Computed values

According to PBE0-D3(BJ)/SMD//B3LYP-D4, the aqueous cleavage of the Si-N bond of Si(SiH3)2(NH2)-NHSiH3 (a cluster model of silicon-rich nitride) by water (in neat water with 3 additional explicit waters, associative route) (remark: this method missed its lab check) has a ΔG(separated reactants → reactant complex) at 25 °C of 10.4 kJ/mol, a Gibbs energy of activation for TS1 measured from the separated reactants (Si-O formation and H transfer, 25 °C) of 70.7 kJ/mol, a ΔG(INT1, adduct) at 25 °C relative to separated reactants of 7.6 kJ/mol, a Gibbs free energy of TS2 (2 H transfers) relative to the separated reactants at 25 °C of 69.2 kJ/mol, a second-intermediate free energy referenced to the free reactants (adduct, 25 °C) of 34.3 kJ/mol and a Gibbs energy ΔG at 25 °C of transition state 3 (silicon–nitrogen bond cleavage accompanied by hydrogen transfer) referenced to infinitely separated reactants of 51.1 kJ/mol.
According to r²SCAN, Cl on a Si site at the Si-terminated NiSi2(111)/O-terminated α-quartz SiO2(0001) coincidence interface (area per solute 0.88 nm², supercell with 7:4 surface cells, rotation angle 19.1°, in-plane strains in SiO2 of 2.4% and 2.4%) (remark: not checked against measurements; an idealized interface, with no sites tried inside the SiO2; the partner has distorted; the conductor would break within itself first; the bare oxygen-rich face may have a lower form) has an energy to move a solute from a substitutional site in bulk NiSi2 to the NiSi2 fracture surface (negative if bound) of -4.99 eV.
At the harmonic transition-state theory on RPBE//rev-vdW-DF2 level, the reaction H2* → 2 H* on Ni/Si-terminated NiSi(111) precovered with 1.9 (EtCp) per nm² (1.54 nm² cell) (remark: any barrier to entering the layer is left out) shows a log10 of the reactive sticking probability at 300 °C, assuming no blocking by the layer of -4.4.
At the ωB97X-D3(BJ) level, the transition state of the gas-phase ligand exchange TaH3Cp2 + Al(CH3)3 → TaH2(CH3)Cp2 + AlH(CH3)2 (singlet path) shows an absolute value of the imaginary frequency of 319 1/cm, a length of the additional Ta-Al bond between the two reactants of 3.23 angstrom, a Mayer bond order for the additional inter-reactant Ta-Al bond of 0.23 and a net Hirshfeld charge on the first reactant moiety of 0.35 e.
At the RPBE//rev-vdW-DF2 level, the reaction Ru(EtCp)2* → Ru(cyclo[C(CHCH3)CHCHCHCH])(EtCp)* + H* on Ru(0001) precovered with 7.5 CO per nm² (1.59 nm² cell) shows a change in transition-state energy from the clean surface, with both energies relative to the gas of 1.17 eV.
At the RPBE//rev-vdW-DF2 level, H2O* → OH* + H* on acac-precovered Mo(321) (1.8 acac/nm²) (1.67 nm² cell, acac: acetylacetonate) (remark: not checked against measurements; the layer has a lower arrangement that the search missed) shows an energy change of the surface reaction, each species adsorbed on its own of -1.69 eV.
According to r²SCAN, Al_Hf-Sr_Hf in monoclinic hafnia [P21/c, monoclinic] (energetically preferred configuration in each charge state) (remark: not checked against measurements) has a relaxation volume at charge -3, Fermi level at the top of the valence band of 12.9 Å³, an Ω_rel for q = -3 with EF at the conduction-band minimum of 10.3 Å³, a slope of defect formation energy vs. (001) biaxial tensile strain, charge state -3, Fermi level at VBM of -183 meV/% and a dE_f/dε (uniaxial stress ∥ [100], tensile ε > 0, q = -3, EF = E_VBM) of -195 meV/%.
According to ωB97M-V/C-PCM//B3LYP-D4, the reaction in which H2O2 in water oxidizes the silicon–germanium bond of the SiGe model cluster SiH2(GeH3)-GeH3 (explicit solvation by 2 extra waters, 1 molar etchant, oxidation in more than one elementary step) (remark: this method missed its lab check; the change with temperature is unreliable; ωB97M-V's barriers for Ge and SiGe are far above those from measured etch rates) has a lg(k/s⁻¹) per bond from Eyring theory at 80 °C and c(etchant) = 1 mol/L of -8.5.